| Compound | Case | Theory | Remark | Impurity segregation energy with respect to the substitutional position in bulk Cu (negative = attractive) [eV] |
|---|---|---|---|---|
| Cr at the Σ5 (310)[001] symmetric tilt grain boundary in fcc Cu | substituting for Cu 3.3 Å from the boundary plane, one solute atom per 0.81 nm² | DFT-r2SCAN | this method missed its lab check | 0.05 |